Computed values

Calculations on the substitutional-interstitial Al-O pair (Al on the Cu site) in cubic Cu (copper) (Fm-3m) (supercell, N_sites = 108) with r2SCAN (remark: not checked against measurements; only an order of magnitude, with no vibrational entropy) yield a log₁₀ K_eq for the pairing reaction X + Y ⇌ XY at 100 °C (dilute limit, concentrations normalized per host atom) of 9.7 and a log₁₀ K_eq for the pairing reaction X + Y ⇌ XY at 400 °C (dilute limit, concentrations normalized per host atom) of 5.7.

Calculations on the complex formed by two interstitial hydrogen atoms in cubic Al (aluminum) (Fm-3m) (supercell, N_sites = 108) with RPBE on rescaled r2SCAN geometries (remark: not checked against measurements; takes r2SCAN's k-mesh correction, which is too large for this functional; only an order of magnitude, with no vibrational entropy) yield a log₁₀ K_eq for the pairing reaction X + Y ⇌ XY at 100 °C (dilute limit, concentrations normalized per host atom) of 1.0 and a log₁₀ K_eq for the pairing reaction X + Y ⇌ XY at 400 °C (dilute limit, concentrations normalized per host atom) of 0.6.